{"formula": "monoclinic ordered NiGe₀.₂₅Si₀.₇₅", "sg": "Pm", "case": "ε_[100] = +1.5%, uniaxial", "xc": "GGA-PBE", "largest Ge–ligand distance in the first coordination shell [angstrom]": 2.753, "average transverse strain [%]": -0.482}